one Sc atom on free-standing monolayer 1H-MoTe2 with one Mo vacancy, at the transition state for passing through
functional: r2SCAN+rVV10
normal distance to the central plane of the 2D layer: 2.35 Å
Bader charge of Sc: 1.56 e
Hirshfeld atomic spin moment, Sc: 0.01 μ_B
total magnetization: 1 μ_B
r_min(Sc–Te): 2.64 Å
structural deformation energy of the sheet: 1.43 eV

amorphous Si4O5N2, reaction Si-O + H2 → Si-H + H-O of one molecule with one Si-O bond, at one 1.69 Å bond picked for a low transition state, with the attacked Si bonded to 3 N and 1 O, and the leaving O to 2 Si at an angle of 94° to the bond
functional: r2SCAN+rVV10
remark: a learned potential made the glass
ΔZPE of the pre-reaction complex (vs. free molecule + bare glass): 0.09 eV
change in zero-point energy on reaction (from the free molecule and the empty glass): 0.25 eV

ruthenium (P63/mmc), cleavage through a sheet of Ni on Ru sites in the (0001) plane, 3.95 Ni per nm² or 1 per 4 primitive cells of the plane, neutral cell, cut between atomic planes 2.13 Å apart
functional: RPBE on rescaled r2SCAN geometries
remark: not checked against measurements
energy per unit cross-sectional area to cleave into two relaxed surfaces: 4.53 J m-2

clean InSb(110) surface, neutral Be atom on In's site, 1.80 nm² cell
functional: r2SCAN+rVV10
mean Be–host bond length ⟨d⟩ at a site in the outermost atomic layer: 2.44 Å
average bond length between Be in the second atomic layer and its host neighbors: 2.51 Å
⟨d(Be–host)⟩ for Be in atomic layer 3: 2.50 Å
mean length of the Be atom's bonds to the host in the fourth atomic layer: 2.51 Å
mean bond length ⟨d(Be–host)⟩ for Be at a site in the 6th atomic layer: 2.51 Å

O-vacancy defect near the interface of an amorphous Al2O3 film on amorphous SiO2, 2.6 Å into the amorphous Al2O3 from interface 1, total charge +2, reaction: H in the O vacancy + H on a nearby anion → the vacancy + H2
functional: DFT-HSE06
remark: one path at one site in one model; the H2 is bound to the site; not checked against measurements
forward activation energy: 0.39 eV
reverse activation energy: 0.08 eV
EFS − EIS: 0.31 eV

layered hexagonal AlN co-doped with 8.33 cat% Li and 16.7 cat% Si, held flat, stress-free, one quasi-random Al36Si8Li4N48 cell
functional: DFT-r2SCAN
remark: not checked against measurements
unit-cell parameter a: 3.279 Å
c: 4.093 Å

zinc-blende Si0.5Ge0.5, Ta at the Si position (TaSi), an ordered alloy, charge -1, spin 1, about Td symmetry, nucleus: Ta with 4 Ge at 2.52 Å, part of the defect and with the most spin
functional: DD-PBE0 on HSE06 geometries
net spin within the atom's Voronoi cell: 1.263 electrons

bilayer of WSiGeN4 (N-Ge-N-W-N-Si-N from the bottom) on WSiGeN4 (N-Si-N-W-N-Ge-N from the bottom) sliding from AbBcBbA BcCaCcB to AbBcBbA CaAbAaC stacking, sites lettered from the bottom, anions in capitals
functional: r2SCAN+rVV10
remark: not checked against measurements
shear-type domain boundary energy (Frenkel-Kontorova): 1.777 eV/nm
Frenkel-Kontorova tensile soliton energy: 2.989 eV/nm
tensile soliton width (Frenkel-Kontorova model): 10.94 nm

α-cristobalite SiO2(101) with 4.9 single silanols per nm², band of the antisymmetric N-C stretch of CH3 bonded to N (mixed with the rock of CH3 bonded to N; the lower in wavenumber of 2 such; one mode per cell) at the reacting site after the step O-H* + HfCp(NMe2)3 → O-Hf(C5H5)(NMe2)2* + HNMe2, 1.6 nm² cell
functional: rev-vdW-DF2
remark: such values missed their lab check in r2SCAN+rVV10; the product may have lower forms
harmonic wavenumber: 1108 1/cm

Ti(CH3)2Cp2 adsorbed on Si-terminated C54-TiSi2(111) precovered with 8.8 Cl per nm², 1.82 nm² cell
functional: r2SCAN+rVV10//rev-vdW-DF2
remark: the same calculation in rev-vdW-DF2 missed its lab check on clean surfaces; the surface itself rearranges; the layer rearranges into a lower form than its reference; may include a further rebuilding of the surface; it binds differently on the clean surface
weakening of adsorption relative to the clean surface (positive if weaker): -0.15 eV

wurtzite aluminum nitride, Ta at the Al position (TaAl), charge 0, spin 1, about C3v symmetry, nucleus: Al with 4 N at 1.87 to 1.92 Å, 2.88 Å from the atom with the most spin, mean of 3 alike
functional: PBEsol on HSE06 geometries
²⁷Al quadrupolar coupling constant: -3.54 MHz
net spin within the atom's Voronoi cell: 0.041 electrons

Mo(CO)6 adsorbed on Si-terminated tetragonal MoSi2(112) precovered with 8.5 CO per nm², 1.65 nm² cell
functional: optB88-vdW//rev-vdW-DF2
remark: the same calculation in rev-vdW-DF2 missed its lab check on clean surfaces; the surface itself rearranges; the layer rearranges into a lower form than its reference; an adsorbed state may be short-lived; may include a further rebuilding of the surface; the layer is metastable
adsorption energy ΔE_ads (exothermic negative): -0.08 eV
weakening of adsorption relative to the clean surface (positive if weaker): 0.56 eV

normal Si–N bond at the polar-face nitrided SiO2/4H-SiC interfaces, 1.6 Å into the amorphous SiO2 from interface 1, the Si face, (0001), of 4H-SiC against nitrided SiO2, total charge 0, reaction: Si-N + H2O → Si-OH + H-N
functional: RPBE + transition-state theory with a kT/h prefactor
remark: one path at one site in one model; may include a change elsewhere in the stack; not checked against measurements
log₁₀ of the forward reaction rate (s⁻¹) including zero-point energy at 125 °C: -4.6
log₁₀ of the forward reaction rate (s⁻¹) including zero-point energy at 400 °C: 2.8
log10(k_reverse [s⁻¹]) at 125 °C, incl. ZPE: 3.2
log10(k_reverse [s⁻¹]) at 400 °C, incl. ZPE: 7.4

(0001)-oriented β-Si3N4 with 6.0 NH2 and 6.0 NH surface species per nm², band of the symmetric C-H stretch of CH3 bonded to C (one mode per cell) at the reacting site after the step N-H* + Si(nPr)(OMe)3 → N-Si(nPr)(OMe)2* + MeOH, 1.5 nm² cell
functional: rev-vdW-DF2
remark: the product may have lower forms
average length of the stretching bonds: 1.104 Å

(CH3)3CNH2* → CH3C(CH2)(CH3)NH2* + H* on Rh(111) with 2.5 Me-amd per nm², 1.57 nm² cell, Me-amd: N,N'-dimethylacetamidinate
functional: harmonic transition-state theory on optB88-vdW//rev-vdW-DF2
remark: the same calculation in rev-vdW-DF2 missed its lab check on clean surfaces' barriers; may be too fast, as any rise to the separated fragments isn't counted
200 °C forward rate constant, log10(k/s⁻¹): 5.0
300 °C forward rate constant, log10(k/s⁻¹): 6.3
400 °C forward rate constant, log10(k/s⁻¹): 7.2

α-AlF3(11-20), ligand transfer F* + SiHCl(CH3)2 → Cl* + SiHF(CH3)2, which hands Cl to a top Al atom (originally bonded to 5 F), 1.39 nm² cell
functional: rev-vdW-DF2//r2SCAN+rVV10
remark: not checked against measurements; the ligand ends on another atom
energy change of reaction, separated reactants to products after desorption: -0.08 eV
E_des of the gaseous product: 0.47 eV

loss of one H atom from adsorbed CH3N(CH2)CH3 to the Al/Ru-terminated RuAl(110) surface, leaving CH3N(CH)CH3* and H*
functional: RPBE//rev-vdW-DF2
remark: not checked against measurements
reaction energy E_rxn, non-interacting separate adsorbates: -0.29 eV

MoCl5 adsorbed on aminated monoclinic HfO2(001), with 3.8 bridging NH2 and 3.8 bridging OH per nm², coverage 0.95 per nm², intact
functional: rev-vdW-DF2//r2SCAN+rVV10
remark: not checked against measurements; partly dissociated, with a bond stretched by over 18%; the surface is metastable, as it has a lower form
adsorbate binding energy Eb (more negative = stronger binding): -1.55 eV

H-terminated Si(100)-(2×1) (one H per dimer atom), band of the bend of SiH bonded to three Si (6 modes per cell) at the reacting site before the step Si-H* + CoCp2 → Si-C5H5* + CoH(C5H5), 1.2 nm² cell
functional: r2SCAN+rVV10
intensity-weighted ⟨ν̃_harm⟩: 617 1/cm
harmonic frequency with H replaced by D: 456 1/cm

clean In0.5Ga0.5As(110) surface, recoil ejection of As from the surface, kick along the outward normal to the As atom, which has 2 As-Ga and 1 As-In bonds to the surface and lies 0.18 Å below the highest atom, 1.46 nm² cell at 0 K, one trajectory after a recoil of 7.593 eV
functional: r2SCAN molecular dynamics
restoring force F acting on the recoiling As atom at 13.38 fs: 2.53 eV/Å
restoring force F acting on the recoiling As atom at 24.6 fs: 3.27 eV/Å
restoring force F acting on the recoiling As atom at 40.1 fs: 2.93 eV/Å
restoring force F acting on the recoiling As atom at 58.76 fs: 2.40 eV/Å
restoring force F acting on the recoiling As atom at 80.89 fs: 1.28 eV/Å
restoring force F acting on the recoiling As atom at 106.05 fs: 0.79 eV/Å

ordered Hf0.5Zr0.5O2 (P-1), Co at the Zr position (CoZr), an ordered alloy
functional: DD-RSH-CAM
remark: less sure for a partly filled d or f shell; a charge may not be stable; this method missed its lab check
ε(+/0) − Ev: 1.47 eV
Ec − ε(+/0): 5.06 eV
ε(0/−) − Ev: 1.53 eV
Ec − ε(0/−): 5.00 eV

TiN(111), with a full layer of NH in the places of the next N, surface Ti atom (bonded to 5 N, and to N of the adsorbate; 1.1 Å below the adsorbate-free surface's top heavy atom; one of 2 alike) beside adsorbed atomic N, coverage 1.08 per nm²
functional: r2SCAN on r2SCAN+rVV10 geometries
remark: an idealized termination; a bond of the surface opens
net Bader charge of the titanium atom in the ground state: 1.92 e
QTAIM charge of Ti in the presence of the core hole, including the hole's charge: 1.57 e

extra O atom at an interstitial site near the amorphous Al2O3/amorphous InGa3Zn2O8 interface, 4.4 Å into the amorphous InGa3Zn2O8 from interface 1, bonded to 1 In + 2 O at charge +2, bonded to 1 Ga + 1 In + 1 Zn at charge -2
functional: TASK
remark: one site in one model; its depth differs with its charge; the same calculation in HSE06 missed its lab check
effective correlation energy U for defect charge q = +1: -0.09 eV

gaseous BMeF, name: fluoro(methyl)boron
functional: binary-encounter-Bethe (BEB) theory on G0W0 levels//ωB97X-D3(BJ)
remark: this method missed its lab check
σ_max (total electron-impact ionization): 6.03 Å²